Simulation summary

| crystal | case | theory | remark | result |
|---|---|---|---|---|
| reaction cyclo[CH2CH2CH2CHCH2CH2CHCH]* → cod* + H* on Al/Ir-terminated IrAl(110) | cod: 1,5-cyclooctadiene | RPBE//rev-vdW-DF2 | the barrier may be too low, as DFT didn't follow the whole path | activation energy (E_a) relative to the adsorbed reactant state 0.77 eV |
| the reaction CH3C(O)CC(CH2)O* → CH3C(O)CC(CH)O* + H* on Mo(110) | - | rev-vdW-DF2 | this method missed its lab check | activation energy (E_a) relative to the adsorbed reactant state 0.84 eV |
| surface decomposition of CH3CH2CH2* to CH3CHCH2* + H* on the Si termination of tetragonal-phase MoSi2(112) | - | rev-vdW-DF2 | this method missed its lab check; the barrier may be too low, as DFT didn't follow the whole path | activation energy (E_a) relative to the adsorbed reactant state 1.74 eV |
| cyclo[C(C(CH2)2)CH(O)CHC(CH)CHCH]_ad → cyclo[C(C(CH2)2)CH(O)CHC(C)CHCH]_ad + H_ad on the (0001) surface of Ru | - | rev-vdW-DF2 | this method missed its lab check | activation energy (E_a) relative to the adsorbed reactant state 0.33 eV |
| splitting of surface-bound AlH(acac) into AlH* and acac* at Cu(111) | acac: acetylacetonate | r²SCAN+rVV10//rev-vdW-DF2 | the same calculation in rev-vdW-DF2 missed its lab check | activation energy (E_a) relative to the adsorbed reactant state 2.04 eV |
| elementary step Ta((CH3)3CN)(NH3)* → Ta(NH3)* + (CH3)3CN* over ε-TaN(10-11) with N termination | - | r²SCAN+rVV10//rev-vdW-DF2 | the same calculation in rev-vdW-DF2 missed its lab check; the saddle has no imaginary mode on a rigid slab | activation energy (E_a) relative to the adsorbed reactant state 0.95 eV |
| the reaction N2* → 2 N* on Rh(111) precovered with 11.9 F per nm² | 1.01 nm² cell | optB88-vdW//rev-vdW-DF2 | the same calculation in rev-vdW-DF2 missed its lab check on clean surfaces' barriers; the layer rearranges into a higher form than its reference, and a lower one may exist | activation energy (E_a) relative to the adsorbed reactant state 4.75 eV; reverse barrier height, E_b,rev, from products at infinite separation on the surface 3.28 eV; TS energy vs. gas-phase reactant 4.23 eV; E_TS(covered) − E_TS(clean), both relative to the gas phase 2.52 eV |
| cyclo[CH2CH2CH2CH2CH2CH]* -> cyclo[CH2CH2CH2CH2CHCH]* + H* on Al-terminated Al3Ti(110) | - | rev-vdW-DF2 | this method missed its lab check | activation energy (E_a) relative to the adsorbed reactant state 1.22 eV |
| Ir(CH2CHCH2)3(ads) → Ir(CH2CHCH2)2(CH2CHCH)(ads) + H(ads) on the Ir(211) surface | - | r²SCAN+rVV10//rev-vdW-DF2 | the same calculation in rev-vdW-DF2 missed its lab check | activation energy (E_a) relative to the adsorbed reactant state 0.17 eV; TS energy vs. gas-phase reactant -6.15 eV |
| reaction Rh(Me-amd)(CO)* → Rh(CO)* + Me-amd* on Si-terminated MnP-type RhSi(011) (axes b < a < c) | Me-amd: N,N'-dimethylacetamidinate | optB88-vdW//rev-vdW-DF2 | the same calculation in rev-vdW-DF2 missed its lab check | activation energy (E_a) relative to the adsorbed reactant state 0.42 eV |
| reaction Ni(EtCp)* → Ni(cyclo[C(CHCH3)CHCHCHCH])* + H* on Al/Ni-terminated NiAl(110) | - | optB88-vdW//rev-vdW-DF2 | the same calculation in rev-vdW-DF2 missed its lab check | activation energy (E_a) relative to the adsorbed reactant state 1.06 eV |
| the reaction SiH3Br* → SiH3* + Br* on Si-terminated TiSi(210) (axes b < c < a) | - | r²SCAN+rVV10//rev-vdW-DF2 | the same calculation in rev-vdW-DF2 missed its lab check; it probably has a faster way to split | activation energy (E_a) relative to the adsorbed reactant state 0.02 eV; TS energy vs. gas-phase reactant -1.61 eV |
| breakdown of CCC already adsorbed on Al/Co-terminated CoAl(110) into C2* and adsorbed C | - | optB88-vdW//rev-vdW-DF2 | the same calculation in rev-vdW-DF2 missed its lab check; the program warned about an electronic state | activation energy (E_a) relative to the adsorbed reactant state 1.20 eV |
| loss of one F atom from adsorbed SiF3 to the surface, forming SiF2* and F*, on Si-terminated NiSi2(111) | - | optB88-vdW//rev-vdW-DF2 | the same calculation in rev-vdW-DF2 missed its lab check | activation energy (E_a) relative to the adsorbed reactant state 1.07 eV |
| elementary step HI* → H* + I* on the Ni-terminated (100) surface of δ-phase Ni2Si in the b < a < c axis setting | - | rev-vdW-DF2 | this method missed its lab check; the saddle is mainly another motion than the bond's breaking | activation energy (E_a) relative to the adsorbed reactant state 0.04 eV; TS energy vs. gas-phase reactant -0.73 eV |
| dissociation of adsorbed C2H5 to adsorbed CH3 and CH2 on Sc/Si-terminated ScSi(010) (c < a < b setting) | - | rev-vdW-DF2 | this method missed its lab check | activation energy (E_a) relative to the adsorbed reactant state 2.06 eV |